InGaZnO4 (amorphous, quench rate = 270 K/ps), O atom (bonded to 1 Ga and 3 Zn at 1.84 to 2.17 Å), undefected host, quenched structure no. 7 by HSE06 on r²SCAN geometries (remark: such values missed their lab check; a learned potential made the glass) → ¹⁷O quadrupole coupling constant (C_Q) -3.80 MHz
amorphous In-Zn oxide (In:Zn = 1:2), O atom (bonded to 2 In and 1 Zn; to 3 In and 1 Zn without the defect; 2.16 Å from the defect) at an O vacancy (charge +2; the missing O was bonded to 3 In and 2 Zn; nearest metals Zn at 2.2 Å, In at 2.4 Å, In at 2.4 Å, Zn at 2.4 Å and In at 2.6 Å) by HSE06 on r²SCAN geometries (remark: such values missed their lab check; a learned potential made the glass) → ¹⁷O quadrupole coupling constant (C_Q) 4.64 MHz